First-principles data

## La4N2S3 in C2/m
r2SCAN+rVV10 results
effective mass of electrons: 1.10 m_e